DFT results

At the Boltzmann equation in the hybrid HSE06 level, triclinic BaW₆Br₃Cl₁₁ (space group #1) shows a ratio of coherences' conductivity κC to total lattice thermal conductivity at 300 K (Boltzmann equation, HSE06) of 39.48 %, a κph anisotropy ratio (max/min, 300 K, HSE06-BTE) of 1.14, a smallest principal value of the HSE06 BTE lattice thermal conductivity tensor at 300 K of 0.26 W/m·K, a mode-averaged relative phonon linewidth ⟨Γ/ω⟩ (HSE06 + BTE, 300 K) of 3.76 % and an average lattice thermal conductivity at 300 K (HSE06) of 0.29 W/m·K.
At the Boltzmann equation in the hybrid HSE06 level, ilmenite-type ZnSnO₃ (space group #148) shows a ratio of coherences' conductivity κC to total lattice thermal conductivity at 300 K (Boltzmann equation, HSE06) of 5.54 %, a κph anisotropy ratio (max/min, 300 K, HSE06-BTE) of 1.43, a HSE06 lattice thermal conductivity along the least conductive direction at 300 K of 5.10 W/m·K, a mode-averaged relative phonon linewidth ⟨Γ/ω⟩ (HSE06 + BTE, 300 K) of 2.41 % and a HSE06-BTE ⟨κl⟩ at 300 K of 6.52 W/m·K.
At the Boltzmann equation in the hybrid HSE06 level, orthorhombic LiCaN (space group #62) shows a ratio of coherences' conductivity κC to total lattice thermal conductivity at 300 K (Boltzmann equation, HSE06) of 4.50 %, a κph anisotropy ratio (max/min, 300 K, HSE06-BTE) of 1.79, a smallest principal value of the HSE06 BTE lattice thermal conductivity tensor at 300 K of 6.84 W/m·K, a mode-averaged relative phonon linewidth ⟨Γ/ω⟩ (HSE06 + BTE, 300 K) of 1.97 % and an average lattice thermal conductivity at 300 K (HSE06) of 9.16 W/m·K.
According to Boltzmann equation in the hybrid HSE06, monoclinic AgGa₂Si₂AsP₄ (space group #4) has a ratio of coherences' conductivity κC to total lattice thermal conductivity at 300 K (Boltzmann equation, HSE06) of 0.84 %, a κph anisotropy ratio (max/min, 300 K, HSE06-BTE) of 1.17, a smallest principal value of the HSE06 BTE lattice thermal conductivity tensor at 300 K of 11.51 W/m·K, a mode-averaged relative phonon linewidth ⟨Γ/ω⟩ (HSE06 + BTE, 300 K) of 0.75 %, a HSE06-BTE ⟨κl⟩ at 300 K of 12.27 W/m·K and an orientation-averaged phonon thermal conductivity at 300 K for a crystallite size of 50 nm, calculated with the HSE06 hybrid functional of 2.3 W/m·K.
At the Boltzmann equation in the hybrid HSE06 level, Cd2OSe (space group I-42d) shows a ratio of coherences' conductivity κC to total lattice thermal conductivity at 300 K (Boltzmann equation, HSE06) of 2.87 %, a κph anisotropy ratio (max/min, 300 K, HSE06-BTE) of 1.08, a smallest principal value of the HSE06 BTE lattice thermal conductivity tensor at 300 K of 3.98 W/m·K, a mode-averaged relative phonon linewidth ⟨Γ/ω⟩ (HSE06 + BTE, 300 K) of 1.66 % and an average lattice thermal conductivity at 300 K (HSE06) of 4.2 W/m·K.
According to Boltzmann equation in the hybrid HSE06, tetragonal ordered Cd₀.₅Zn₀.₅SiP₂ (space group #82) has a ratio of coherences' conductivity κC to total lattice thermal conductivity at 300 K (Boltzmann equation, HSE06) of 0.55 %, a κph anisotropy ratio (max/min, 300 K, HSE06-BTE) of 1.05, a smallest principal value of the HSE06 BTE lattice thermal conductivity tensor at 300 K of 15.57 W/m·K, a mode-averaged relative phonon linewidth ⟨Γ/ω⟩ (HSE06 + BTE, 300 K) of 0.70 %, a HSE06-BTE ⟨κl⟩ at 300 K of 16.12 W/m·K and an orientation-averaged phonon thermal conductivity at 300 K for a crystallite size of 20 nm, calculated with the HSE06 hybrid functional of 2.3 W/m·K.
According to Boltzmann equation in the hybrid HSE06, orthorhombic ZrSn₂O₆ (space group #29) has a ratio of coherences' conductivity κC to total lattice thermal conductivity at 300 K (Boltzmann equation, HSE06) of 6.00 %, a κph anisotropy ratio (max/min, 300 K, HSE06-BTE) of 1.27, a smallest principal value of the HSE06 BTE lattice thermal conductivity tensor at 300 K of 11.15 W/m·K, a mode-averaged relative phonon linewidth ⟨Γ/ω⟩ (HSE06 + BTE, 300 K) of 1.10 % and an average lattice thermal conductivity at 300 K (HSE06) of 12.5 W/m·K.
At the Boltzmann equation in the hybrid HSE06 level, orthorhombic BiNbO₄ (space group #52) shows a ratio of coherences' conductivity κC to total lattice thermal conductivity at 300 K (Boltzmann equation, HSE06) of 17.78 %, a κph anisotropy ratio (max/min, 300 K, HSE06-BTE) of 1.31, a HSE06 lattice thermal conductivity along the least conductive direction at 300 K of 2.50 W/m·K, a mode-averaged relative phonon linewidth ⟨Γ/ω⟩ (HSE06 + BTE, 300 K) of 3.01 % and a HSE06-BTE ⟨κl⟩ at 300 K of 2.92 W/m·K.